First-principles data

- low-density amorphous InGaZnO4 (5.53 g/cm³), O atom (neighbours Ga at 1.82 Å (which has 4 O), Zn at 1.98 Å (5 O), In at 2.14 Å (4 O); 2.4 Å from the defect) at an O vacancy (charge 0; the missing O was bonded to 1 In and 2 Ga; nearest metals Ga at 1.6 Å, In at 1.7 Å, Ga at 2.5 Å, Zn at 3.0 Å and Ga at 3.5 Å): HSE06 on r²SCAN geometries (remark: such values missed their lab check; a learned potential made the glass) ¹⁷O quadrupolar coupling constant C_Q 5.51 MHz, EFG tensor asymmetry 0.36
- amorphous oxide with a metal composition of In:Ga:Zn = 3:1:1, O atom (bonded to 3 In and 1 Zn; 2.54 Å from the defect) at an O vacancy holding two H (charge +2; as one H on metal and a hydroxyl; the missing O was bonded to 3 In; nearest metals In at 1.8 Å, In at 2.5 Å, In at 2.7 Å, Zn at 3.3 Å and In at 3.5 Å): HSE06 on r²SCAN geometries (remark: such values missed their lab check; a learned potential made the glass) ¹⁷O quadrupolar coupling constant C_Q 4.43 MHz
- amorphous oxide with a metal composition of In:Ga:Zn = 1:1:2, O atom (bonded to 2 Ga and 1 Zn; to 1 Ga and 2 Zn without the defect; 3.24 Å from the defect) at an O vacancy (charge +2; the missing O was bonded to 2 In and 2 Zn; nearest metals Zn at 2.0 Å, In at 2.4 Å, In at 2.4 Å, Zn at 3.0 Å and Ga at 3.4 Å): HSE06 on r²SCAN geometries (remark: such values missed their lab check; a learned potential made the glass; includes a lasting rearrangement of the glass) ¹⁷O quadrupolar coupling constant C_Q 4.68 MHz
- amorphous In-Ga-Zn oxide (In:Ga:Zn = 2:1:1), O atom (bonded to 2 In and 1 Ga; 2.64 Å from the defect) at an O vacancy holding one H (charge +1; as H on metal; the missing O was bonded to 2 Ga and 1 Zn; nearest metals Ga at 1.9 Å, Zn at 1.9 Å, Ga at 2.4 Å, Ga at 2.4 Å and Ga at 3.4 Å): HSE06 on r²SCAN geometries (remark: such values missed their lab check; a learned potential made the glass) ¹⁷O quadrupolar coupling constant C_Q 3.20 MHz
- amorphous oxide with a metal composition of In:Ga:Zn = 2:3:1, O atom (bonded to 2 Ga and 2 Zn; 3.43 Å from the defect) at interstitial H (charge -1; as H on metal; nearest metals Ga at 1.6 Å, Zn at 1.7 Å, Ga at 2.5 Å, Ga at 3.0 Å and In at 3.0 Å): LAK on r²SCAN geometries (remark: such values missed their lab check; a learned potential made the glass; usually not the lowest form at this charge; includes a lasting rearrangement of the glass) ¹⁷O quadrupolar coupling constant C_Q -1.88 MHz
- amorphous oxide with a metal composition of In:Ga:Zn = 4:1:1, O atom (bonded to 2 In, 1 Ga and 1 Zn at 2.05 to 2.23 Å), quenched structure 4, no defects: LAK on r²SCAN geometries (remark: such values missed their lab check; a learned potential made the glass) ¹⁷O quadrupolar coupling constant C_Q 1.57 MHz
- amorphous InGaO_x (In/Ga = 2/1), O atom (bonded to 2 In and 1 Ga at 1.84 to 2.16 Å), quenched structure 1, no defects: r²SCAN (remark: such values missed their lab check; a learned potential made the glass) ¹⁷O quadrupolar coupling constant C_Q 5.38 MHz, EFG tensor asymmetry 0.61
- amorphous oxide with a metal composition of In:Ga:Zn = 2:1:2, O atom (bonded to 1 In, 2 Ga and 1 Zn; to 2 Ga and 1 Zn without the defect; 3.94 Å from the defect) at interstitial H (charge -1; as a hydroxyl; nearest metals Zn at 2.3 Å, In at 2.5 Å, Zn at 2.5 Å, In at 2.6 Å and Ga at 2.7 Å): r²SCAN (remark: such values missed their lab check; a learned potential made the glass; it may ionize in a larger cell; metals trap two of the electrons, and in HSE06 such forms are almost never as stable as charge +1; includes a lasting rearrangement of the glass) ¹⁷O quadrupolar coupling constant C_Q 2.36 MHz, EFG tensor asymmetry 0.15
- amorphous In-Ga-Zn oxide (In:Ga:Zn = 10:1:1), O atom (bonded to 3 In at 2.08 to 2.15 Å), defect-free, quenched sample 1: r²SCAN with semicore states (remark: such values missed their lab check; a learned potential made the glass) ¹⁷O quadrupolar coupling constant C_Q 3.50 MHz
- amorphous In-Ga oxide (In:Ga = 1:5), O atom (bonded to 2 In and 1 Ga; to 2 In and 2 Ga without the defect; 2.73 Å from the defect) at interstitial H (charge -1; as a hydroxyl; nearest metals Ga at 2.4 Å, Ga at 2.4 Å, In at 2.5 Å, In at 2.6 Å and Ga at 3.0 Å): LAK on r²SCAN geometries (remark: such values missed their lab check; a learned potential made the glass; metals trap two of the electrons, and in HSE06 such forms are almost never as stable as charge +1) ¹⁷O quadrupolar coupling constant C_Q 4.47 MHz
- amorphous oxide with a metal composition of In:Ga:Zn = 3:2:1, O atom (bonded to 3 In and 1 Zn; 2.77 Å from the defect) at an O vacancy (charge +2; the missing O was bonded to 3 In and 1 Ga; nearest metals In at 2.1 Å, In at 2.5 Å, In at 2.5 Å, Ga at 2.8 Å and Ga at 3.7 Å): LAK on r²SCAN geometries (remark: such values missed their lab check; a learned potential made the glass) ¹⁷O quadrupolar coupling constant C_Q 2.46 MHz
- amorphous In-Ga-Zn oxide (In:Ga:Zn = 1:2:1), O atom (bonded to 1 In and 2 Ga; 2.74 Å from the defect) at an O vacancy holding one H (charge -1; as H on metal; the missing O was bonded to 3 Ga; nearest metals In at 1.6 Å, Zn at 1.7 Å, In at 2.6 Å, Ga at 2.7 Å and Zn at 3.9 Å): r²SCAN (remark: such values missed their lab check; a learned potential made the glass; metals trap two of the electrons, and in HSE06 such forms are almost never as stable as charge +1) ¹⁷O quadrupolar coupling constant C_Q 5.24 MHz, EFG tensor asymmetry 0.11
- amorphous InGaO_x (In/Ga = 1/1), O atom (bonded to 2 In and 1 Ga; 3.63 Å from the defect) at an O vacancy (charge 0; the missing O was bonded to 2 In and 1 Ga; nearest metals Ga at 1.5 Å, In at 1.7 Å, In at 2.7 Å, Ga at 3.1 Å and Ga at 3.2 Å): r²SCAN (remark: such values missed their lab check; a learned potential made the glass) ¹⁷O quadrupolar coupling constant C_Q 6.13 MHz, EFG tensor asymmetry 0.48
- amorphous InZnO_x (In/Zn = 5/1), O atom (bonded to 3 In and 1 Zn at 2.07 to 2.19 Å), quenched structure 2, no defects: LAK on r²SCAN geometries (remark: such values missed their lab check; a learned potential made the glass) ¹⁷O quadrupolar coupling constant C_Q -3.43 MHz
- amorphous GaZnO_x (Ga/Zn = 1/1), O atom (bonded to 4 Zn; 3.20 Å from the defect) at an O vacancy holding one H (charge -1; as H on metal; the missing O was bonded to 2 Ga and 2 Zn; nearest metals Ga at 1.3 Å, Zn at 1.8 Å, Zn at 2.1 Å, Zn at 3.2 Å and Zn at 3.4 Å): LAK on r²SCAN geometries (remark: such values missed their lab check; a learned potential made the glass; metals trap two of the electrons, and in HSE06 such forms are almost never as stable as charge +1) ¹⁷O quadrupolar coupling constant C_Q 0.91 MHz
- amorphous oxide with a metal composition of In:Ga:Zn = 1:1:4, O atom (bonded to 1 In and 3 Zn; 3.88 Å from the defect) at interstitial H (charge +1; as a hydroxyl; nearest metals Ga at 2.5 Å, Zn at 2.5 Å, Zn at 2.6 Å, Zn at 2.7 Å and In at 2.8 Å): HSE06 on r²SCAN geometries (remark: such values missed their lab check; a learned potential made the glass) ¹⁷O quadrupolar coupling constant C_Q 2.99 MHz
- amorphous oxide with a metal composition of In:Ga:Zn = 2:2:1, O atom (bonded to 3 In and 1 Zn; 2.71 Å from the defect) at interstitial H (charge -1; as H on metal; nearest metals Zn at 1.9 Å, In at 1.9 Å, In at 2.1 Å, In at 3.2 Å and In at 3.3 Å): LAK on r²SCAN geometries (remark: such values missed their lab check; a learned potential made the glass; usually not the lowest form at this charge) ¹⁷O quadrupolar coupling constant C_Q 1.73 MHz
- amorphous InZnO_x (In/Zn = 1/5), O atom (bonded to 2 In and 2 Zn; 3.49 Å from the defect) at an O vacancy (charge +2; the missing O was bonded to 4 Zn; nearest metals Zn at 1.7 Å, Zn at 2.1 Å, Zn at 2.9 Å, Zn at 2.9 Å and Zn at 3.0 Å): LAK on r²SCAN geometries (remark: such values missed their lab check; a learned potential made the glass) ¹⁷O quadrupolar coupling constant C_Q 1.94 MHz
- amorphous oxide with a metal composition of In:Ga:Zn = 4:2:3, O atom (bonded to 1 In, 1 Ga and 2 Zn; 3.78 Å from the defect) at an O vacancy holding two H (charge +2; as one H on metal and a hydroxyl; the missing O was bonded to 3 In and 1 Zn; nearest metals In at 2.0 Å, Zn at 2.1 Å, In at 2.3 Å, In at 2.7 Å and Ga at 3.1 Å): HSE06 on r²SCAN geometries (remark: such values missed their lab check; a learned potential made the glass) ¹⁷O quadrupolar coupling constant C_Q 1.76 MHz
- amorphous InZnO_x (In/Zn = 1/3), O atom (bonded to 2 In and 2 Zn; 2.71 Å from the defect) at interstitial H (charge -1; as H on metal; nearest metals In at 2.0 Å, In at 2.1 Å, Zn at 2.4 Å, Zn at 2.6 Å and Zn at 2.7 Å): LAK on r²SCAN geometries (remark: such values missed their lab check; a learned potential made the glass; usually not the lowest form at this charge) ¹⁷O quadrupolar coupling constant C_Q -1.26 MHz
- amorphous oxide with a metal composition of In:Ga:Zn = 1:3:2, O atom (bonded to 1 In and 2 Ga; 2.65 Å from the defect) at an O vacancy holding two H (charge 0; as two H on metals; the missing O was bonded to 1 In, 1 Ga and 2 Zn; nearest metals Zn at 1.7 Å, Ga at 1.9 Å, Zn at 2.3 Å, In at 2.4 Å and Zn at 3.5 Å): HSE06 on r²SCAN geometries (remark: such values missed their lab check; a learned potential made the glass) ¹⁷O quadrupolar coupling constant C_Q 5.43 MHz
- amorphous InGaO_x (In/Ga = 1/2), O atom (bonded to 3 Ga at 1.86 to 1.92 Å), quenched structure 1, no defects: r²SCAN (remark: such values missed their lab check; a learned potential made the glass) ¹⁷O quadrupolar coupling constant C_Q 4.92 MHz, EFG tensor asymmetry 0.65
- amorphous oxide with a metal composition of In:Ga:Zn = 5:1:3, O atom (bonded to 3 In and 1 Ga at 2.13 to 2.20 Å), quenched structure 4, no defects: r²SCAN with semicore states (remark: such values missed their lab check; a learned potential made the glass) ¹⁷O quadrupolar coupling constant C_Q -1.79 MHz
- amorphous oxide with a metal composition of In:Ga:Zn = 3:1:2, O atom (bonded to 1 In and 3 Zn; 2.80 Å from the defect) at an O vacancy (charge +2; the missing O was bonded to 1 In, 1 Ga and 2 Zn; nearest metals Ga at 1.9 Å, In at 2.4 Å, Zn at 2.4 Å, Zn at 2.9 Å and Zn at 3.0 Å): HSE06 on r²SCAN geometries (remark: such values missed their lab check; a learned potential made the glass; includes a lasting rearrangement of the glass) ¹⁷O quadrupolar coupling constant C_Q -2.76 MHz
- amorphous oxide with a metal composition of In:Ga:Zn = 1:4:1, O atom (bonded to 2 In and 2 Ga at 1.90 to 2.39 Å), quenched structure 1, no defects: r²SCAN with semicore states (remark: such values missed their lab check; a learned potential made the glass; the sign means little, as η is near 1) ¹⁷O quadrupolar coupling constant C_Q 2.40 MHz
- amorphous GaZnO_x (Ga/Zn = 5/1), O atom (bonded to 2 Ga and 1 Zn at 1.86 to 1.95 Å), quenched structure 1, no defects: r²SCAN with semicore states (remark: such values missed their lab check; a learned potential made the glass) ¹⁷O quadrupolar coupling constant C_Q 4.42 MHz